Simulation summary

I222 Ag2BaSnS4(001) on Pmc21 ScAlN2(110) [wurtzite (10-10)] | r2SCAN+rVV10 | work of interfacial separation 0.95 J/m2 | shortest interatomic distance across the interface 2.13 angstrom | interface dipole Δ 0.97 eV
R-3m YOF(0001) on P4/nmm BiOBr(001) | r2SCAN+rVV10 | work of interfacial separation 0.22 J/m2 | shortest interatomic distance across the interface 2.95 angstrom | interface dipole Δ 0.16 eV
cubic ThN(111)/orthorhombic As₂O₅(101) interface | r2SCAN+rVV10 (remark: this method failed a lab check: work of separation) | work of interfacial separation 8.62 J/m2
cubic K(110)/cubic AlSb(110) interface | r2SCAN+rVV10 (remark: this method failed a lab check: work of separation) | work of interfacial separation 0.89 J/m2
tetragonal TiAlN₂(001) [rock salt (100)]/rhombohedral LiTaO₃(11-20) interface | r2SCAN+rVV10 (remark: this method failed a lab check: work of separation) | work of interfacial separation 2.35 J/m2
P4/mmm CoPt(001) on I41/amd TiO2(112) | r2SCAN+rVV10 (remark: this method failed a lab check: work of separation) | work of interfacial separation 1.59 J/m2
P42/mnm RuO2(100) on F-43m ZnS(110) | r2SCAN+rVV10 (remark: this method failed a lab check: work of separation) | work of interfacial separation 0.62 J/m2
R-3m BaSiF6(11-20) on I4/mmm Ca4Bi2O(001) | r2SCAN+rVV10 | work of interfacial separation 0.35 J/m2 | shortest interatomic distance across the interface 2.49 angstrom | interface dipole Δ -0.94 eV
I4/mmm Th2N2Te(103) on P21/m HfSe3(10-1) | r2SCAN+rVV10 | work of interfacial separation 0.84 J/m2 | shortest interatomic distance across the interface 2.14 angstrom | interface dipole Δ -1.30 eV
Pm-3n Mo3Ga(100) on Fm-3m NdSe(100) | r2SCAN+rVV10 | work of interfacial separation 1.92 J/m2 | shortest interatomic distance across the interface 2.61 angstrom | V_CPD 1.63 eV
R-3 ZnGeO3(0001) on P-3m1 Ge2As2Te5(0001) | r2SCAN+rVV10 | work of interfacial separation 0.58 J/m2 | shortest interatomic distance across the interface 2.75 angstrom | interface dipole Δ 0.81 eV
P21/c MoO2(100) on Fm-3m Mg2Ge(110) | r2SCAN+rVV10 (remark: this method failed a lab check: work of separation) | work of interfacial separation 1.40 J/m2
Fm-3m TaN(100) on Fm-3m TiC(100) | r2SCAN+rVV10 | work of interfacial separation 4.39 J/m2 | shortest interatomic distance across the interface 2.16 angstrom | V_CPD -1.38 eV
I41/amd YPO4(100) on P63mc InN(10-10) | r2SCAN+rVV10 | work of interfacial separation 1.65 J/m2 | shortest interatomic distance across the interface 2.12 angstrom | interface dipole Δ 0.81 eV
cubic NbIr₃(100)/trigonal SrZn₂P₂(10-11) interface | r2SCAN+rVV10 (remark: this method failed a lab check: work of separation) | work of interfacial separation 2.64 J/m2
orthorhombic YCuS₂(101)/hexagonal CdSe(11-20) interface | r2SCAN+rVV10 | work of interfacial separation 0.44 J/m2 | shortest interatomic distance across the interface 2.43 angstrom | interface dipole Δ 0.05 eV
P63/mmc MoTe2(0001) on Pm-3m SrZrO3(100) | r2SCAN+rVV10 | work of interfacial separation 0.49 J/m2 | shortest interatomic distance across the interface 3.26 angstrom | interface dipole Δ 0.09 eV
cubic Mg₂Si(111)/rhombohedral SnSb₂Te₄(0001) interface | r2SCAN+rVV10 | work of interfacial separation 0.58 J/m2 | shortest interatomic distance across the interface 2.92 angstrom | interface dipole Δ -1.21 eV
rhombohedral PdCoO₂(0001)/hexagonal V₂AlC(0001) interface | r2SCAN+rVV10 | work of interfacial separation 6.60 J/m2 | shortest interatomic distance across the interface 2.60 angstrom | V_CPD -0.53 eV
cubic InSb(110)/hexagonal BN(0001) interface | r2SCAN+rVV10 | work of interfacial separation 0.21 J/m2 | shortest interatomic distance across the interface 3.60 angstrom | interface dipole Δ 0.21 eV
cubic ScRh₃(100)/cubic Nb(110) interface | r2SCAN+rVV10 | work of interfacial separation 5.82 J/m2 | shortest interatomic distance across the interface 2.51 angstrom | V_CPD 0.26 eV
RuAl(110) on top of Si-ended W₅Si₃(110) | r2SCAN+rVV10 (remark: this method failed its lab check) | work of separation (WoS) 4.01 J/m2 | adhesion energy Wad (capped at twice the metal's surface energy) 4.01 J/m2 | angle of contact 61 degrees
rhombohedral Ga₂O₃(01-12)/tetragonal CuBS₂(101) interface | r2SCAN+rVV10 | work of interfacial separation 0.94 J/m2 | shortest interatomic distance across the interface 1.36 angstrom | interface dipole Δ -0.47 eV
F-43m InAs(110) on P63/mmc SrIn2P2(10-10) | r2SCAN+rVV10 | work of interfacial separation 0.72 J/m2 | shortest interatomic distance across the interface 2.56 angstrom | interface dipole Δ 0.94 eV
orthorhombic Sc₂S₃(001)/cubic InAs(110) interface | r2SCAN+rVV10 | work of interfacial separation 0.40 J/m2 | shortest interatomic distance across the interface 2.75 angstrom | interface dipole Δ -0.23 eV
cubic PtIn₂(111)/monoclinic Gd₃BiO₃(100) interface | r2SCAN+rVV10 (remark: this method failed a lab check: work of separation) | work of interfacial separation 1.12 J/m2
hexagonal TaGe₂(0001)/hexagonal Ti₃Al(0001) interface | r2SCAN+rVV10 | work of interfacial separation 4.59 J/m2 | shortest interatomic distance across the interface 2.64 angstrom | V_CPD 0.14 eV
R-3 MgTiO3(0001) on P63/mmc K3As(0001) | r2SCAN+rVV10 | work of interfacial separation 0.98 J/m2 | shortest interatomic distance across the interface 2.43 angstrom | interface dipole Δ 0.07 eV
Cr(110) on ZrO2(001) (tetragonal zirconia structure) | r2SCAN+rVV10 (remark: this method failed a lab check: a work of adhesion's change between two substrates) | work of separation (WoS) 2.18 J/m2 | adhesion energy Wad (capped at twice the metal's surface energy) 2.18 J/m2 | angle of contact 108 degrees
cubic PdCu₃(111)/orthorhombic TaNi₃(100) interface | r2SCAN+rVV10 | work of interfacial separation 4.39 J/m2 | shortest interatomic distance across the interface 2.51 angstrom | V_CPD -0.01 eV
P-3m1 CaMg2Bi2(0001) on R-3m CuAlO2(01-12) | r2SCAN+rVV10 | work of interfacial separation 0.74 J/m2 | shortest interatomic distance across the interface 2.08 angstrom | interface dipole Δ 0.31 eV
cubic Nb₃Te(110)/cubic Rh(110) interface | r2SCAN+rVV10 | work of interfacial separation 6.18 J/m2 | shortest interatomic distance across the interface 2.44 angstrom | V_CPD -0.97 eV